Task: estimate the r2SCAN+rVV10//rev-vdW-DF2 result for the reaction Ru(hfac)2(CO)2(g) + 2 AlH3(N(CH3)3)(g) → Ru(s) + 2 AlH2(hfac)(g) + 2 N(CH3)3(g) + 2 CO(g) + H2(g) (hfac: hexafluoroacetylacetonate) (remark: this method missed its lab check, putting depositions too far uphill).
Answer: electronic reaction energy 0.35 eV, reaction free energy with each gas at 1 bar (200 °C) -2.89 eV, reaction free energy with each gas at 1 bar (300 °C) -3.50 eV and reaction free energy with each gas at 1 bar (400 °C) -4.11 eV

Q: What does rev-vdW-DF2 give for the gas-to-solid reaction forming one MoSi₂(s) from Mo(CO)₆(g) and 6 SiH₂I₂(g), with 4 SiHI₃(g), 6 CO(g) and 4 H₂(g) as by-products (remark: this method missed its lab check, putting depositions too far uphill)?
A: The electronic reaction energy is 3.21 eV, the reaction free energy with each gas at 1 bar (200 °C) is -1.30 eV, the reaction free energy with each gas at 1 bar (300 °C) is -2.14 eV and the reaction free energy with each gas at 1 bar (400 °C) is -2.99 eV.

Task: estimate the rev-vdW-DF2 result for the reaction RuCp2(g) + [AlH(CH3)2]3(g) → RuAl(s) + 2 Al(CH3)3(g) + 2 CpH(g) + 1/2 H2(g) (remark: this method missed its lab check, putting depositions too far uphill).
Answer: electronic reaction energy 0.05 eV

Task: estimate the rev-vdW-DF2 result for the reaction 45/13 ZrAl3(s) + Al(CH3CH(CH2)CH3)3(g) → 37/13 Al4C3(s) + 45/13 ZrC(s) + 27/2 H2(g) (remark: this method missed its lab check, putting depositions too far uphill).
Answer: electronic reaction energy 0.77 eV, reaction free energy with each gas at 1 bar (200 °C) -8.76 eV, reaction free energy with each gas at 1 bar (300 °C) -10.10 eV and reaction free energy with each gas at 1 bar (400 °C) -11.49 eV

Task: estimate the optB88-vdW//rev-vdW-DF2 result for the conversion of 5 MoOCl₄ and 8 SiH₄ gas molecules into one formula unit of solid Mo₅Si₃ plus 5 SiCl₄, 11 H₂ and 5 H₂O in the gas phase (remark: this method missed its lab check, putting depositions too far uphill).
Answer: electronic reaction energy -13.51 eV, reaction free energy with each gas at 1 bar (200 °C) -16.91 eV, reaction free energy with each gas at 1 bar (300 °C) -17.70 eV and reaction free energy with each gas at 1 bar (400 °C) -18.51 eV

Q: What does RPBE//rev-vdW-DF2 give for the reaction 1/2 [Cu(iPr-amd)]2(g) + 1/4 [Al(CH3)3]2(g) → Cu(s) + 1/2 Al(iPr-amd)(CH3)2(g) + 1/2 CH3CH(CH3)NC(CH3)NC(CH3)CH3(g) + 1/2 CH4(g) (iPr-amd: N,N'-diisopropylacetamidinate) (remark: this method missed its lab check, putting depositions too far uphill)?
A: The electronic reaction energy is -1.08 eV, the reaction free energy with each gas at 1 bar (200 °C) is -1.77 eV, the reaction free energy with each gas at 1 bar (300 °C) is -1.90 eV and the reaction free energy with each gas at 1 bar (400 °C) is -2.03 eV.

Q: What does RPBE//rev-vdW-DF2 give for the reaction Hf(CH3O)(MeCp)2(CH3)(g) + 1/2 Si2Cl6(g) → HfSi(s) + 2 cyclo[C(CH2)CHCHCHCH](g) + CO(g) + 1/2 H2(g) + CH4(g) + 3 HCl(g) (remark: this method missed its lab check, putting depositions too far uphill)?
A: The electronic reaction energy is 6.35 eV, the reaction free energy with each gas at 1 bar (200 °C) is 1.68 eV, the reaction free energy with each gas at 1 bar (300 °C) is 0.84 eV and the reaction free energy with each gas at 1 bar (400 °C) is 0.01 eV.

Task: estimate the RPBE//rev-vdW-DF2 result for the reaction 1/2 [ScCl3]2(g) + 5/2 SiH2I2(g) → ScSi(s) + 3/2 SiCl2(g) + 5/2 H2(g) + 5 I(g) (remark: this method missed its lab check, putting depositions too far uphill).
Answer: electronic reaction energy 11.68 eV, reaction free energy with each gas at 1 bar (200 °C) 8.52 eV, reaction free energy with each gas at 1 bar (300 °C) 7.89 eV and reaction free energy with each gas at 1 bar (400 °C) 7.26 eV

Q: What does r2SCAN+rVV10//rev-vdW-DF2 give for the reaction Ni(dmap)2(g) + 3 Al(CH3)3(g) → NiAl(s) + 2 Al(dmap)(CH3)2(g) + 5 CH3(g) (dmap: 1-dimethylamino-2-propoxide) (remark: this method missed its lab check, putting depositions too far uphill)?
A: The electronic reaction energy is 2.60 eV, the reaction free energy with each gas at 1 bar (200 °C) is 0.44 eV, the reaction free energy with each gas at 1 bar (300 °C) is 0.06 eV and the reaction free energy with each gas at 1 bar (400 °C) is -0.31 eV.

Q: What does RPBE//rev-vdW-DF2 give for the reaction Ni(EtCp)2(g) + 39/5 H2(g) → Ni(s) + 28/5 C2H4(g) + 14/5 CH4(g) (remark: this method missed its lab check, putting depositions too far uphill)?
A: The electronic reaction energy is -3.42 eV, the reaction free energy with each gas at 1 bar (200 °C) is -3.18 eV, the reaction free energy with each gas at 1 bar (300 °C) is -3.32 eV and the reaction free energy with each gas at 1 bar (400 °C) is -3.44 eV.

Task: estimate the optB88-vdW//rev-vdW-DF2 result for the reaction WOCl4(g) + 4/3 NH3(g) → W(s) + 2/3 N2(g) + 1/2 O2(g) + 4 HCl(g) (remark: this method missed its lab check, putting depositions too far uphill).
Answer: electronic reaction energy 5.13 eV, reaction free energy with each gas at 1 bar (200 °C) 2.91 eV, reaction free energy with each gas at 1 bar (300 °C) 2.54 eV and reaction free energy with each gas at 1 bar (400 °C) 2.16 eV

Q: What does r2SCAN+rVV10//rev-vdW-DF2 give for the deposition of solid TiSi₂ by TiF₄(g) + Si₂Cl₆(g) + 5 H₂(g) → TiSi₂(s) + 6 HCl(g) + 4 HF(g) (remark: this method missed its lab check, putting depositions too far uphill)?
A: The electronic reaction energy is 8.83 eV, the reaction free energy with each gas at 1 bar (200 °C) is 6.92 eV, the reaction free energy with each gas at 1 bar (300 °C) is 6.47 eV and the reaction free energy with each gas at 1 bar (400 °C) is 6.03 eV.